Crystal	Symmetry	Functional	Result
Sr3Ir4Zn2 intermetallic	C2/m	r²SCAN	N_4d(E_F) of Sr in states/(eV·Sr atom) 0.33; N_5d(E_F) of Ir in states/(eV·Ir atom) 0.96; N_3d(E_F) of Zn in states/(eV·Zn atom) 0.018
lanthanum nickel tin antimonide La2Ni4Sn3Sb	P-4m2	r²SCAN	N_5d(E_F) of La in states/(eV·La atom) 0.71; N_4f(E_F) of La in states/(eV·La atom) 0.090; N_3d(E_F) of Ni in states/(eV·Ni atom) 0.58; N_5s(E_F) of Sn in states/(eV·Sn atom) 0.046; N_5p(E_F) of Sn in states/(eV·Sn atom) 0.38; N_5s(E_F) of Sb in states/(eV·Sb atom) 0.054
Dy4BIBr4	C2/m	r²SCAN+rVV10	N_5d(E_F) of Dy in states/(eV·Dy atom) 0.84; N_2p(E_F) of B in states/(eV·B atom) 0.088; N_5p(E_F) of I in states/(eV·I atom) 0.095; N_4p(E_F) of Br in states/(eV·Br atom) 0.034
Pt2STe3Y6	C2/m	r²SCAN+rVV10	N_4d(E_F) of Y in states/(eV·Y atom) 0.70; N_5d(E_F) of Pt in states/(eV·Pt atom) 0.061; N_5s(E_F) of Te in states/(eV·Te atom) 0.006; N_5p(E_F) of Te in states/(eV·Te atom) 0.10; N_3p(E_F) of S in states/(eV·S atom) 0.038
Y6Au2Al intermetallic	Immm	r²SCAN	N_4d(E_F) of Y in states/(eV·Y atom) 1.06; N_5d(E_F) of Au in states/(eV·Au atom) 0.099; N_3p(E_F) of Al in states/(eV·Al atom) 0.40
UFeAl intermetallic	Amm2	r²SCAN	N_6d(E_F) of U in states/(eV·U atom) 0.51; N_5f(E_F) of U in states/(eV·U atom) 1.93; N_3d(E_F) of Fe in states/(eV·Fe atom) 0.51; N_3p(E_F) of Al in states/(eV·Al atom) 0.25
HfZrCuIn intermetallic	P4mm	r²SCAN	N_5d(E_F) of Hf in states/(eV·Hf atom) 1.02; N_4d(E_F) of Zr in states/(eV·Zr atom) 0.98; N_3d(E_F) of Cu in states/(eV·Cu atom) 0.11; N_5s(E_F) of In in states/(eV·In atom) 0.009; N_5p(E_F) of In in states/(eV·In atom) 0.14
Ti2VMo6 intermetallic	C2/m	r²SCAN	N_3d(E_F) of Ti in states/(eV·Ti atom) 0.93; N_3d(E_F) of V in states/(eV·V atom) 1.20; N_4d(E_F) of Mo in states/(eV·Mo atom) 0.45
Ba3Au2	P-3m1	r²SCAN	N_5d(E_F) of Ba in states/(eV·Ba atom) 0.74; N_5d(E_F) of Au in states/(eV·Au atom) 0.030
SrAgAu intermetallic	P-6m2	r²SCAN	N_4d(E_F) of Sr in states/(eV·Sr atom) 0.36; N_4d(E_F) of Ag in states/(eV·Ag atom) 0.027; N_5d(E_F) of Au in states/(eV·Au atom) 0.037
zirconium tin carbide Zr6Sn2C	Fm-3m	r²SCAN	N_4d(E_F) of Zr in states/(eV·Zr atom) 0.46; N_5s(E_F) of Sn in states/(eV·Sn atom) 0.001; N_5p(E_F) of Sn in states/(eV·Sn atom) 0.017; N_2p(E_F) of C in states/(eV·C atom) 0.073
La6RuAu2 intermetallic	P21/c	r²SCAN	N_5d(E_F) of La in states/(eV·La atom) 1.06; N_4f(E_F) of La in states/(eV·La atom) 0.11; N_4d(E_F) of Ru in states/(eV·Ru atom) 0.30; N_5d(E_F) of Au in states/(eV·Au atom) 0.054
Gd7Pd3	P63mc	r²SCAN	N_5d(E_F) of Gd in states/(eV·Gd atom) 0.67; N_4f(E_F) of Gd in states/(eV·Gd atom) 0.025; N_4d(E_F) of Pd in states/(eV·Pd atom) 0.083
EuPd3 intermetallic	Pm-3m	r²SCAN	N_5d(E_F) of Eu in states/(eV·Eu atom) 0.45; N_4f(E_F) of Eu in states/(eV·Eu atom) 3.86; N_4d(E_F) of Pd in states/(eV·Pd atom) 0.39
Ag2Au2Zn7 intermetallic	Imm2	r²SCAN	N_4d(E_F) of Ag in states/(eV·Ag atom) 0.032; N_5d(E_F) of Au in states/(eV·Au atom) 0.044; N_3d(E_F) of Zn in states/(eV·Zn atom) 0.004
Sr2PdCu3Sn4 intermetallic	P-4m2	r²SCAN	N_4d(E_F) of Sr in states/(eV·Sr atom) 0.43; N_4d(E_F) of Pd in states/(eV·Pd atom) 0.29; N_3d(E_F) of Cu in states/(eV·Cu atom) 0.12; N_5s(E_F) of Sn in states/(eV·Sn atom) 0.067; N_5p(E_F) of Sn in states/(eV·Sn atom) 0.51
erbium platinum silicide ErPt2Si2	I4/mmm	r²SCAN	N_5d(E_F) of Er in states/(eV·Er atom) 0.62; N_5d(E_F) of Pt in states/(eV·Pt atom) 0.50; N_3p(E_F) of Si in states/(eV·Si atom) 0.33
LaScAu4	P4/mmm	r²SCAN	N_5d(E_F) of La in states/(eV·La atom) 0.65; N_4f(E_F) of La in states/(eV·La atom) 0.12; N_3d(E_F) of Sc in states/(eV·Sc atom) 0.73; N_5d(E_F) of Au in states/(eV·Au atom) 0.042
Hf6Ni7Ga16 intermetallic	Fm-3m	r²SCAN	N_5d(E_F) of Hf in states/(eV·Hf atom) 0.53; N_3d(E_F) of Ni in states/(eV·Ni atom) 0.27; N_4s(E_F) of Ga in states/(eV·Ga atom) 0.034; N_4p(E_F) of Ga in states/(eV·Ga atom) 0.17
Mn2PdN	Pmmn	r²SCAN	N_3d(E_F) of Mn in states/(eV·Mn atom) 0.26; N_4d(E_F) of Pd in states/(eV·Pd atom) 0.17; N_2p(E_F) of N in states/(eV·N atom) 0.19
lanthanum aluminum silicide La3Al2Si2	C2/m	r²SCAN	N_5d(E_F) of La in states/(eV·La atom) 0.75; N_4f(E_F) of La in states/(eV·La atom) 0.066; N_3p(E_F) of Al in states/(eV·Al atom) 0.21; N_3p(E_F) of Si in states/(eV·Si atom) 0.18
ScIr2Al intermetallic	Fm-3m	r²SCAN	N_3d(E_F) of Sc in states/(eV·Sc atom) 0.038; N_5d(E_F) of Ir in states/(eV·Ir atom) 0.076; N_3p(E_F) of Al in states/(eV·Al atom) 0.016
BaCuZn intermetallic	P-6m2	r²SCAN	N_5d(E_F) of Ba in states/(eV·Ba atom) 0.95; N_3d(E_F) of Cu in states/(eV·Cu atom) 0.061; N_3d(E_F) of Zn in states/(eV·Zn atom) 0.005
scandium zirconium nitride ScZrN	P-6m2	r²SCAN	N_3d(E_F) of Sc in states/(eV·Sc atom) 0.33; N_4d(E_F) of Zr in states/(eV·Zr atom) 0.48; N_2p(E_F) of N in states/(eV·N atom) 0.027